First-principles data

With HSE06, we obtain for the (10-11) surface plane of Mo4Ta3 in R-3m (11.4 Å film) a density of states within about 0.2 eV of the Fermi energy of 0.522 states/eV per atom. With r2SCAN, we obtain for the (010) surface plane of Sn2Si5C in Cm (9.6 Å film) an average nearest-neighbor distance of 2.165 Å, a geometric slab thickness excluding atomic radii of 8.954 Å and a min. internuclear distance of 1.768 Å. Calculations on Ca2Sr3Sb3 in P63/mcm with r2SCAN-L yield a density of states within about 0.4 eV of the Fermi energy of 0.294 states/eV per atom. With r2SCAN, we obtain for Ge7Si7C2 in P1 a lattice parameter along the a axis of 3.753 Å, a b of 6.452 Å and a c of 12.33 Å. Calculations on the neutral iron vacancy (V_Fe) in FeTl2LiF6 in Fm-3m (40-atom cell) with r2SCAN yield an average displacement of first-nearest-neighbor atoms away from the defect site of 0.308 Å and a largest displacement magnitude among host-lattice atoms of 1.029 Å. Calculations on Ga3AlCo2 in Pn-3m with WC (remark: doubtful: it includes the strain energy of another functional's geometry) yield a formation enthalpy of -0.22 eV atom⁻¹. Calculations on the neutral aluminum vacancy (V_Al) (site 4 of 4) in HfAl6SrO12 in C2 (40-atom cell) with HSE06 yield a calculated largest gap near EF of 2.647 eV, a calculated E_LUMO − E_HOMO of 1.464 eV, a total magnetic moment per cell of 3 Bohr magnetons and a largest local magnetic moment (spin contribution) of 0.453 Bohr magnetons. With HSE06, we obtain for PtRh2LaB in P4/mmm a density of states within about 0.4 eV of the Fermi energy of 0.148 states/eV per atom. Calculations on Cu5Pd2Rh in I4/mmm with PBEsol yield a density of states within about 0.2 eV of the Fermi energy of 0.922 states/eV per atom, a VRH shear modulus G of 47.98 GPa, an E_Hill of 132.7 GPa, a C11 of 235.5 GPa, a C12 of 151.8 GPa and a C13 of 182.8 GPa. Calculations on silver replacing copper (Ag_Cu) in MnCuNaSe2 in Cm (1 in 6) with revM06 yield a calculated largest gap near EF of 3.321 eV, a calculated E_LUMO − E_HOMO of 3.321 eV, a total magnetic moment per cell of 0.000 Bohr magnetons and a largest local magnetic moment (spin contribution) of 4.489 Bohr magnetons. With r2SCAN, we obtain for the (010) surface of Hf2CuGe in P21/m (5.6 Å film) an average nearest-neighbor distance of 2.554 Å, a geometric slab thickness excluding atomic radii of 4.295 Å and a min. internuclear distance of 2.481 Å. With MACE-MPA-0 (machine-learned potential), we obtain for Cu4Co3 in R3m a C44 of 52.60 GPa, a Poisson's ratio (Hill) of 0.311, a polycrystalline longitudinal elastic wave velocity vl of 5.210 km/s, an isotropic aggregate VS of 2.727 km/s and a ΘD (elastic) of 402.3 K. With LDA, we obtain for Zr6FeSn2 in P-62m (remark: doubtful: the average over energy may be far from the value at the Fermi level itself, and can even change the other way) a density of states within about 0.4 eV of the Fermi energy of 1.066 states/eV per atom. With BEEF-vdW, we obtain for Fr2MoOCl5 in I4mm (remark: doubtful: it includes the strain energy of another functional's geometry) a formation enthalpy of -1.73 eV atom⁻¹. Calculations on Mn2As2Se5S3 in P1 with r2SCAN+rVV10 yield a net magnetization of 0.39 μB per atom. With SOGGA11, we obtain for gold replacing palladium (Au_Pd) (site 5 of 7) in Ag3Pd13 in Amm2 (1 in 26) (remark: doubtful: it includes the strain energy of another functional's geometry) a substitutional energy of -0.24 eV.